{"compound": "Ag₂MnTi₂S₆", "space_group": "P3̄1m", "method": "r2SCAN+U and PBEsol+U", "static dielectric constant": 51}
{"compound": "Rb₂S₃", "space_group": "Cmc2₁", "system": "T = 300 K", "method": "r2SCAN+rVV10", "lattice thermal conductivity within one 100 nm grain (a) [W/(m K)]": 0.75, "lattice thermal conductivity within one 100 nm grain (b) [W/(m K)]": 0.82, "lattice thermal conductivity within one 100 nm grain (c) [W/(m K)]": 0.60}
{"compound": "FeTaMoO₆", "space_group": "P4₂nm", "method": "r2SCAN+U and HSE06", "largest shear thickness coupling k2 [%]": 1.8, "largest clamped film e31f [C/m²]": 0.98, "largest harvesting figure [GPa]": 2.4}
{"compound": "Sr3CaHf4O12", "space_group": "Pm", "method": "r²SCAN", "elastic constant (C11) [GPa]": 284, "elastic constant (C12) [GPa]": 99.6, "elastic constant (C13) [GPa]": 119, "elastic constant (C22) [GPa]": 306, "elastic constant (C23) [GPa]": 95.3, "elastic constant (C33) [GPa]": 290}
{"compound": "InMo₄S₈", "space_group": "F4̄3m", "method": "r2SCAN and PBEsol+U", "static dielectric constant": 12}
{"compound": "CaB2S4", "space_group": "Cccm", "system": "electrons", "method": "HSE06 + spin-orbit coupling", "Seebeck coefficient at 900 K (doping 1e+18 per cm³) [μV/K]": -568, "Seebeck coefficient at 900 K (doping 1e+19 per cm³) [μV/K]": -371, "Seebeck coefficient at 900 K (doping 1e+20 per cm³) [μV/K]": -184}
{"compound": "MgZn3Te4", "space_group": "I-42m", "method": "r2SCAN+rVV10", "percent change of axes for 1 percent of volume (a)": 0.34, "percent change of axes for 1 percent of volume (c)": 0.33}
{"compound": "RuSn2", "space_group": "I4/mcm", "method": "PBEsol + spin-orbit coupling", "superconducting temperature at other mu star (0.10) [K]": 2.7, "superconducting temperature at other mu star (0.16) [K]": 1.1}